We ran scalar-relativistic PBE0 on a free pair of neutral carbon and yttrium atoms (ΔE = E_pair − ΣE_atom, lowest electronic state identified) (remark: not checked against measurements) and found that its interaction energy at a separation of 0.9 Å is 64.15 eV, its interaction energy at a separation of 1 Å is 37.25 eV, its interaction energy at a separation of 1.1 Å is 20.98 eV, its interaction energy at a separation of 1.2 Å is 11.13 eV, its interaction energy at a separation of 1.3 Å is 5.165 eV and its interaction energy at a separation of 1.4 Å is 1.485 eV.
When the reaction Rh(C2H4)2(Cp)* → Rh(cyclo[CCHCHCHCH])(C2H4)2* + H* on Rh(111) precovered with 1.9 (Cp) per nm² (surface cell area 1.57 nm²) is calculated with RPBE//rev-vdW-DF2 (remark: the reactant is unbound in this method, so this means little), the forward barrier E_a,fwd, referenced to the adsorbed reactant is 0.39 eV.
When an In atom (bonded to 6 O; 3.04 Å from the defect) at interstitial H (charge +1; as a hydroxyl; nearest metals Zn at 2.3 Å, Ga at 2.4 Å, Zn at 2.8 Å, In at 3.0 Å and Ga at 3.1 Å) in amorphous InGaZnO4 is calculated with r²SCAN (remark: such values missed their lab check, which had only other elements; a learned potential made the glass; the structure isn't a minimum in HSE06; includes a lasting rearrangement of the glass), the ¹¹⁵In NMR quadrupolar coupling parameter C_Q is 99 MHz and the EFG asymmetry parameter η is 0.20.
We ran ωB97M-V/SMD//B3LYP-D4 with no outer waters on Y(OH)2(H2O)5⁺ (aq) (capped octahedral, singlet) and found that its Y IAO atomic charge is 1.41 e, its average IAO charge per water ligand is 0.16 e, its IAO charge per coordinated OH group (avg.) is -0.60 e and its max q_IAO(H) is 0.432 e.
When the etch step *NbOCl2 + *Cl → NbOCl3(g) (the Nb is an adatom, and takes Cl from the terrace) on Nb(110) with 4.9×10¹⁴ Cl/cm² on its terrace (1.23 nm² surface cell) is calculated with rev-vdW-DF2//r2SCAN+rVV10 (remark: not checked against measurements), the desorption energy (E_des) of the gas-phase product is 4.48 eV.
When TiBr2* dissociation to TiBr* + Br* on the (110) face of the γ phase of TiAl, Al-terminated is calculated with RPBE//rev-vdW-DF2 (remark: this method puts whole depositions too far uphill; may include the slab's own magnetism), the reaction energy at infinite separation of the adsorbed species is 0.69 eV.
We ran scalar-relativistic PBE0 on an isolated pair of neutral B and K atoms (lowest electronic state found, head-on collision, by centre-of-mass energy) (remark: not checked against measurements) and found that its internuclear separation at closest approach for E = 1 eV is 1.829 Å, its internuclear separation at closest approach for E = 3 eV is 1.598 Å, its internuclear separation at closest approach for E = 10 eV is 1.254 Å, its internuclear separation at closest approach for E = 30 eV is 0.989 Å, its internuclear separation at closest approach for E = 100 eV is 0.731 Å and its internuclear separation at closest approach for E = 300 eV is 0.4899 Å.
We ran optB88-vdW//rev-vdW-DF2 on adsorbed CHOH on Al-terminated Al3Ta(110) (remark: the same calculation in rev-vdW-DF2 missed its lab check) and found that its ΔE_f (vs. CH4(g), H2O(g), H2(g)) is 1.70 eV.